DFT results

We ran LDA on Ba4Mg4AsP3O2 [#38] (remark: doubtful: it includes the strain energy of another functional's geometry) and found that its ΔH_mix relative to Ba2Mg2As2O (I4/mmm) and Ba2Mg2P2O (I4/mmm) is 1.756 meV atom⁻¹.